| Compound | System | Theory | Remark | Result |
|---|---|---|---|---|
| O-transfer step from adsorbed CHCO to the Ru(0001) surface, CHCO* → CHC* + O* | - | rev-vdW-DF2 | not checked against measurements | ΔE of reaction with adsorbates at infinite separation -0.84 eV |
| methylated amorphous SiO2 (a model of SiOCH), with 2.8 Si-CH3 and 1.4 OH per nm² | reaction [C4H7O2]* + Ru(EtCp)2 → EtCp* + [C4H7O2]Ru(EtCp) (Ru(EtCp)2 = bis(ethylcyclopentadienyl)ruthenium) at a full inhibitor layer of butanoic acid (bound by nPrCOOH + OH* → C4H7O2* + H2O; 0.7 per nm²), 1.45 nm² cell | r2SCAN+rVV10 | not checked against measurements; one patch of a glass that a learned potential made; the slab may have a lower form | overall reaction energy, separated reactants to separated products 2.94 eV |